r²SCAN predicts that MgLi₂SiS₄ (I4̄2m) has a harmonic average of the effective mass of holes over crystal directions of 1.461 mₑ and a median energy of optical transitions of 7.831 eV.